First-principles data

Formula & System & Theory & Remark & Adsorption energy (negative if bound) [eV] \\
\hline
iPrOH adsorbed on amorphous SiO2 with 4.1 OH per nm² & intact molecule, surface coverage 0.69 nm^-2 & RPBE-D3//r²SCAN+rVV10 & the same calculation in r2SCAN+rVV10 missed its lab check; one small patch, and a learned potential made the glass; the surface is metastable, as it has a lower form & -1.00 \\
ClF$_{3}$ adsorbed on a bare anatase TiO$_{2}$(101) slab & intact molecule, surface coverage 0.86 nm^-2 & r²SCAN+rVV10 & not checked against measurements; at best metastable, as a reacted form is lower in r2SCAN+rVV10 & -1.21 \\